{"compound": "m-hafnia", "system": "silicon substituting for hafnium paired with tungsten substituting for hafnium (Si_Hf–W_Hf), net magnetization 1 μB (q = +1), 2 μB (q = 0), metastable geometry for q = +1", "method": "HSE06", "total mass-weighted distortion ΔQ (+1/0) [amu^½ Å]": 1.71, "maximum displacement of any atom between the q = +1 and q = 0 geometries [Å]": 0.11}
{"compound": "4H-SiC", "space_group": "P63mc", "system": "As on Si's site next to Cl on C's site, on the hexagonal site of Si and the quasi-cubic site of C, net spin 1 μB at charge +3 and 0 μB at charge +2", "method": "DD-r²SCAN", "remark": "the pair isn't bound at some charges", "total mass-weighted distortion ΔQ (+3/+2) [amu^½ Å]": 2.11, "maximum displacement of any atom between the q = +3 and q = +2 geometries [Å]": 0.23}
{"compound": "diamond cubic silicon", "system": "arsenic at a substitutional site paired with a chlorine interstitial (As_Si–Clᵢ), net magnetization 0 μB (q = +2), 1 μB (q = +1)", "method": "DD-r²SCAN", "remark": "one charge is never the lowest (negative U); the pair isn't bound at some charges", "total mass-weighted distortion ΔQ (+2/+1) [amu^½ Å]": 1.95, "maximum displacement of any atom between the q = +2 and q = +1 geometries [Å]": 0.28}
{"compound": "α-quartz SiO2", "space_group": "P3221", "system": "F on O's site next to Hf on Si's site, net spin 1 μB at charge 0 and 0 μB at charge -1, in a metastable form at charge -1", "method": "HISS", "remark": "it has rearranged away from the named sites; one charge is never the lowest (negative U)", "total mass-weighted distortion ΔQ (0/-1) [amu^½ Å]": 4.82, "maximum displacement of any atom between the q = 0 and q = -1 geometries [Å]": 0.72}
{"compound": "ordered Hf₀.₅Zr₀.₅O₂", "space_group": "Pc, no. 7", "system": "aluminum substituting for hafnium (Al_Hf), net magnetization 2 μB (q = +1), 1 μB (q = 0)", "method": "r2SCAN", "remark": "the same atoms are lower as another defect; one charge would lose its carrier to a band", "total mass-weighted distortion ΔQ (+1/0) [amu^½ Å]": 3.26, "maximum displacement of any atom between the q = +1 and q = 0 geometries [Å]": 0.42}
{"compound": "IGZO (InGaZnO₄)", "space_group": "P2/m, no. 10", "system": "hafnium substituting for indium paired with the oxygen self-interstitial (Hf_In–Oᵢ), cation-ordered model, 6-fold O-coordinated In site, mean neighbour distance 2.19 Å, spin moment 0 μB at charge +1 and 1 μB at charge 0, higher-energy local minimum at charge +1", "method": "DD-r²SCAN", "remark": "one charge is never the lowest (negative U)", "total mass-weighted distortion ΔQ (+1/0) [amu^½ Å]": 4.20, "maximum displacement of any atom between the q = +1 and q = 0 geometries [Å]": 0.32}
{"compound": "beta-gallium(III) oxide", "space_group": "C2/m, no. 12", "system": "zinc substituting for gallium (Zn_Ga), Ga site surrounded by 4 O atoms averaging 1.84 Å away, m_tot(q = 0) = 1 μB, m_tot(q = -1) = 0 μB, q = -1 not in its ground-state configuration", "method": "r2SCAN", "total mass-weighted distortion ΔQ (0/-1) [amu^½ Å]": 1.03, "maximum displacement of any atom between the q = 0 and q = -1 geometries [Å]": 0.05}
{"compound": "wurtzite GaN", "space_group": "P63mc", "system": "Al on Ga's site next to Li on Ga's site, net spin 1 μB at charge -1 and 0 μB at charge -2", "method": "r2SCAN", "total mass-weighted distortion ΔQ (-1/-2) [amu^½ Å]": 1.43, "maximum displacement of any atom between the q = -1 and q = -2 geometries [Å]": 0.19}